Simulation summary

[harmonic transition-state theory on optB88-vdW//rev-vdW-DF2] *MoO2(NH3)Cl → *MoO2(HCl)(NH2) on β-Mo2N(001) (Mo/N termination) (remark: the same calculation in rev-vdW-DF2 missed its lab check on barriers; only an estimate, as no saddle converged): log10 of the forward rate constant in s⁻¹ (200 °C) = -2.5, log10 of the forward rate constant in s⁻¹ (300 °C) = 0.3, log10 of the forward rate constant in s⁻¹ (400 °C) = 2.3
[r2SCAN+rVV10 on rev-vdW-DF2 geometries] H-terminated Si(111) (one H per surface Si atom), ordered monolayer of the alkyne C12H5F17 (Si-H* + R-C≡CH → Si-CH=CHR*, R = 1H,1H,2H,2H-perfluorodecyl) (remark: this kind of calculation missed its lab check): packing density with the lowest energy per molecule (out of 2.23, 2.61 and 3.13) = 3.13 molecules/nm²
[r2SCAN] Ga2O3 in the amorphous state, H atom (of a hydroxyl; nearest O at 0.985 and 1.79 Å; its O has Ga at 1.85 Å (which has 4 O), Ga at 2.16 Å (5 O)) at an O vacancy holding two H (charge +2; as one H on metal and a hydroxyl; the missing O was bonded to 3 Ga; nearest metals Ga at 1.8 Å, Ga at 1.8 Å, Ga at 2.6 Å, Ga at 3.1 Å and Ga at 3.5 Å) (remark: such values missed their lab check, which had only other elements; a learned potential made the glass): quadrupole coupling C_Q of ²H = 0.229 MHz, field-gradient asymmetry η = 0.11
[HSE06 on r2SCAN geometries] InGaZnO4 in the amorphous state, O atom (bonded to 1 In, 1 Ga and 1 Zn; 3.00 Å from the defect) at interstitial H (charge -1; as a hydroxyl; nearest metals Ga at 2.5 Å, Ga at 2.7 Å, In at 2.7 Å, Zn at 2.7 Å and Ga at 2.8 Å) (remark: such values missed their lab check; a learned potential made the glass; it may ionize in a larger cell; metals trap two of the electrons, and in HSE06 such forms are almost never as stable as charge +1; includes a lasting rearrangement of the glass): quadrupole coupling C_Q of ¹⁷O = 4.58 MHz